First-principles data

amorphous In2O3 (a-In2O3), In atom (bonded to 5 O and 1 H; to 6 O without the defect; 2.18 Å from the defect) at interstitial H (charge -1; as H on metal; nearest metals In at 1.8 Å, In at 2.0 Å, In at 2.2 Å, In at 3.0 Å and In at 3.4 Å) by LAK on r2SCAN geometries (remark: such values missed their lab check, which had only other elements; a learned potential made the glass; usually not the lowest form at this charge; includes a lasting rearrangement of the glass) -> quadrupole coupling C_Q of ¹¹⁵In 226 MHz
one adsorbed Cu atom at a B-type step (triangular microfacet) of Cu(111) with an alternating Cu–Zn step edge by transition-state theory on RPBE with r2SCAN+rVV10's prefactor (remark: the same calculation in r2SCAN+rVV10 missed its lab check on barriers; the added element's arrangement is assumed; the prefactor is assumed, and may be tenfold off) -> rate per path of descending the step by exchange (25 °C) 1.3e+10 s⁻¹, rate per path of descending the step by exchange (100 °C) 3.5e+10 s⁻¹
diamond cubic Si (Fd-3m), C_{i}-O_{i} pair, net magnetization 1 μB (q = +1), 0 μB (q = 0) by r2SCAN -> mass-weighted displacement ΔQ between the charge states (+1/0) 0.72 amu^½ Å, largest displacement of an atom between the charge states (+1/0) 0.05 Å
a free-standing (011) film of 8 cation layers cut from monoclinic (P21/c) HfO2, bare by r2SCAN+rVV10 (remark: not checked against measurements) -> effective coordination number in cation layer 1 (counted from the surface, mean of both faces) 5.3, effective coordination number in cation layer 2 (counted from the surface, mean of both faces) 6.4, effective coordination number in cation layer 3 (counted from the surface, mean of both faces) 6.8, effective coordination number in cation layer 4 (counted from the surface, mean of both faces) 6.8
amorphous In-Zn oxide (In:Zn = 1:3), O atom (neighbours Zn at 2.07 Å (which has 4 O), In at 2.14 Å (6 O), In at 2.18 Å (6 O), In at 2.18 Å (6 O)), defect-free, quenched sample 4, 1 eV broadening, energy scale calibrated to ZnO's measured peak by r2SCAN with a full core hole (remark: not checked against measurements; a learned potential made the glass) -> peak cross-section of the O K-edge absorption (1st of 4 peaks) 1.21 Mb, peak cross-section of the O K-edge absorption (2nd of 4 peaks) 0.82 Mb, peak cross-section of the O K-edge absorption (3rd of 4 peaks) 0.66 Mb, peak cross-section of the O K-edge absorption (4th of 4 peaks) 0.37 Mb
bcc-Mo(110)/C49-HfSi2(001) heterointerface, layers listed bottom to top, 12:3 commensurate supercell, up to 2.9% strain, close-packed directions misaligned by 17° between successive crystals by LAK + Landauer transport (remark: the same calculation in r2SCAN missed its lab check on sharp joins of pure metals; an idealized interface; may not be converged) -> specific resistance 3.12 fΩ m², mean electron reflection probability (incident from the lower Mo) 81.4 %, mean electron reflection probability (incident from the upper HfSi2) 51.6 %, Landauer conductance per area 0.2130 ×10¹⁵ S/m²
α-cristobalite SiO2(101) surface with 4.9 single silanol groups per nm², surface O atom (bonded to H and Si, and to Ta of the adsorbate; level with the adsorbate-free surface's top heavy atom) beside the adsorbed product of the step O-TaCl4* + H2O → O-TaCl3(OH)* + HCl (earlier: TaCl5 binds at O-H and loses Cl as HCl), θ = 0.61 nm⁻² by r2SCAN on r2SCAN+rVV10 geometries (remark: the product may have lower forms) -> Bader charge of O (ground state) -1.45 e, Bader charge of O (with the core hole, counting its charge) -0.88 e
Ru2Si (Pnma), Ru-rich by 0.2 at.% by PBEsol + dilute-defect thermodynamics (remark: the same calculation in r2SCAN missed its lab check on diffusion in compounds) -> effective activation energy at 300 °C of diffusion by the Ru vacancy, formation plus migration (along b) 3.60 eV, effective activation energy at 300 °C of diffusion by the Si vacancy, formation plus migration (along b) 3.69 eV, effective activation energy at 300 °C of diffusion by the Ru interstitial, formation plus migration (along b) 4.48 eV
interstitial C at the asymmetric 31° grain boundary (-5 -3 4)/(-3 2 1) in θ-CuAl2, site ranked 3 of 95 from the most stable by a learned potential, 0.91 solute atoms per nm² by PBEsol + Landauer transport (remark: the same calculation in r2SCAN missed its lab check on pure metals' clean boundaries) -> specific resistance added to the clean boundary's 0.081 fΩ m², specific resistance 1.01 fΩ m², mean electron reflection probability (incident from the (-5 -3 4) grain) 50.6 %, mean electron reflection probability (incident from the (-3 2 1) grain) 49.0 %, Landauer conductance per area 0.4917 ×10¹⁵ S/m²
Rh(111): BHOC(CF3)(CHC(CF3)(O))* -> BOC(CF3)(CHC(CF3)(O))* + H* by RPBE//rev-vdW-DF2 -> activation barrier from the adsorbed reactant 0.02 eV
a-InGaZnO (In:Ga:Zn = 3:1:1), O atom (bonded to 2 Ga and 1 Zn; to 1 In, 2 Ga and 1 Zn without the defect; 3.78 Å from the defect) at interstitial H (charge +1; as a hydroxyl; nearest metals In at 2.6 Å, In at 2.7 Å, In at 2.8 Å, Ga at 2.8 Å and In at 3.0 Å) by HSE06 on r2SCAN geometries (remark: such values missed their lab check; a learned potential made the glass) -> quadrupole coupling C_Q of ¹⁷O 5.01 MHz
ZrO2:Ce (Pca2₁, Ce on 6.25% of cation sites), (001) epitaxial film, biaxial strain of -1%, alloy modelled by one Zr30Ce2O64 SQS, spatially uniform switching where the spacer layers turn polar and the polar layers turn into spacers by PBEsol (remark: not checked against measurements) -> switching barrier 31.0 meV per formula unit, energy of the reversed state relative to the start, with the dopants left in place 0.0 meV per formula unit, spontaneous polarization (half the charge switched along c) 54.4 μC/cm²
GaN (P6_3mc), wurtzite phase, sheared on the (0001) plane in the [1-100] direction under 4 GPa constant confining pressure, remaining stresses relaxed, stress and strain measured from the hydrostatically compressed state by PBEsol (remark: not checked against measurements) -> ideal shear strength (first peak of the true stress) 19.3 GPa, engineering shear strain at the peak stress 31.5 %
hydroxylated wurtzite ZnO(10-10), with 3.0 terminal OH, 3.0 bridging OH and 3.0 H2O per nm², surface Zn atom (bonded to 4 O; 2.6 Å below the surface's top heavy atom; one of 8 alike) by PBEsol ΔSCF on r2SCAN+rVV10 geometries -> core-level Zn 2p3/2 binding-energy shift (relative to the substrate's own line) 0.23 eV
MFM capacitor at 0 V (ferroelectric: Pca21 Hf0.5Zr0.5O2 (111), both electrodes: Si-terminated CoSi2 (111)), 6 cation planes thick, ordered alloy, fluorite-type CoSi2 strained to fit the film, abrupt single-domain model, polarization counted from cubic fluorite, at the interface that the polarization points away from by r2SCAN+rVV10 (remark: not checked against measurements) -> distance from the film's outermost cations to the electrode's first plane 2.61 Å, buckling of the electrode's first plane 0.41 Å, Bader charge of the nearer half of the electrode 2.80 e/nm², mean Bader charge of the film's outermost O -1.40 e, greatest height of the film's O beyond its outermost cations 1.17 Å
adsorbate-free Mo(110), C atom (in C8H10O2Ru; bonded to 3 C and Ru; one of 2 alike) of reacted tricarbonyl(2,3-dimethylbutadiene)ruthenium (split into C8H10O2Ru (on Mo) and CO (on Mo)), θ = 0.89 nm⁻² by r2SCAN ΔSCF on r2SCAN+rVV10 geometries (remark: its lab check passed, but had no case like this; other products may be lower; a charge-transfer final state, so the main line may lie higher) -> core-level C 1s binding energy (from the Fermi level, calibrated to one measured line) 284.74 eV
C2 adsorbed on Ru(10-15) already carrying 14.8 O adatoms per square nanometre, slab cell with a surface area of 1.35 nm² by rev-vdW-DF2 (remark: the layer rearranges into a higher form than its reference, and a lower one may exist; the search may have missed a lower arrangement of the layer) -> shortest bond from adsorbate C to surface Ru 1.94 Å, C-C bond length within the adsorbate 1.35 Å
gaseous MnOF, name: fluorooxomanganese by binary-encounter-Bethe (BEB) theory on Hartree-Fock orbitals with an ωB97M-V threshold (remark: not checked against measurements; its ionization threshold is unsure; Hartree-Fock's electronic state may differ from DFT's; spin-contaminated) -> total electron-impact ionization cross section at 12 eV 0.0862 Å², total electron-impact ionization cross section at 15 eV 0.307 Å², total electron-impact ionization cross section at 20 eV 1.18 Å², total electron-impact ionization cross section at 30 eV 2.76 Å², total electron-impact ionization cross section at 50 eV 4.39 Å², total electron-impact ionization cross section at 70 eV 5.05 Å²
Ag in place of one Ir atom 0.7 Å below the stepped Ir(211) surface by rev-vdW-DF2 (remark: this method missed its lab check on pure metals) -> substitution energy (Ag taken from solid Ag, Ir returned to solid Ir) 0.22 eV, segregation energy (from the like site 4.6 Å deep, negative if this site is favored) -1.32 eV
breakup of free Mo(NH2)2⁺ into the NH2⁺ fragment ion and its neutral partner Mo(NH2) by ωB97M-V//ωB97X-D3(BJ) (remark: not checked against measurements; a structure keeps a stray imaginary mode) -> dissociation energy at 0 K 7.87 eV
free-standing 2H-MoTe2 monolayer with Ge at the Te site by rev-vdW-DF2 (remark: a lower bound, as the guest's own compounds aren't counted; not checked against measurements) -> formation energy when neutral (Mo-rich, with Ge from diamond-structure Ge) 1.21 eV, formation energy when neutral (Te-rich, with Ge from diamond-structure Ge) 1.47 eV
bare monoclinic ZrO2(-111), etch step CH3F(g) → CH3 (on 1 O) + F (on 1 Zr) (CH3F breaking its C-F bond), 1.33 nm² cell by RPBE//r2SCAN+rVV10 (remark: not checked against measurements) -> activation barrier (from the adsorbed state) 1.65 eV, transition-state energy (relative to the separated reactants) 1.54 eV, reverse barrier 2.73 eV
gas-phase dissociative electron attachment e⁻ + Se(NEtMe)(OH) → Se(OH)⁻ + NEtMe by B2GP-PLYP-D3(BJ)//ωB97X-D3(BJ) (remark: not checked against measurements) -> thermochemical threshold energy at 0 K 0.53 eV
the reaction N(CH3)2* → CH3NCH2* + H* on Al-terminated Al3Ta(110) by optB88-vdW//rev-vdW-DF2 (remark: the same calculation in rev-vdW-DF2 missed its lab check) -> activation barrier from the adsorbed reactant 1.36 eV